Computed values

With DFT-PBEsol, we obtain for neutral antisite yttrium on the lanthanum sublattice (site 1 of 3) in La5Y3Sb8 (space group R-3m) (32-atom supercell) a theoretical energy separation between the highest filled and lowest empty states of 0.000 eV.
Calculations on a Li4UO5(110) slab (space group I4/m) (18.9-Å-thick slab) with DFT-PBEsol yield a surface energy of 0.5 J m⁻².
With LAK, we obtain for Sr3Fe2PbO9 (space group P-3m1) (remark: doubtful: it includes the strain energy of another functional's geometry) a formation enthalpy of -2.2 eV/atom.
Calculations on a Ru2PtNiAl4(110) slab (space group P4/mmm) (4.3-Å-thick slab) with DFT-r2SCAN yield a surface energy of 2.2 J m⁻².
Calculations on a Zr2O(001) slab (space group P42/mnm) (6.5-Å-thick slab) with DFT (LDA) yield a DOS within ~0.2 eV of EF of 0.956 states/eV per atom.
Calculations on antimony at the tellurium position (site 2 of 2) in Cd7S2Se3Te2 (space group Cm) (on 1 of 6 sublattice sites) with mBEEF (remark: doubtful: it includes the strain energy of another functional's geometry) yield a substitution energy of 1.6 eV.
Calculations on TiFe2In (space group P4/mmm) with BEEF-vdW yield a DOS within ~0.2 eV of EF of 1.027 states/eV per atom, a mean Fermi velocity ⟨vF⟩ of 1.739 10⁵ m/s, a degree of spin polarisation around EF of -72.46 % and a largest local spin magnetic moment μ_spin of 0.515 μ_B.
Calculations on a TlSbO4(100) slab (space group Cmmm) (10.3-Å-thick slab) with TM (remark: doubtful: it includes the strain energy of another functional's geometry) yield a surface energy of 1.8 J m⁻².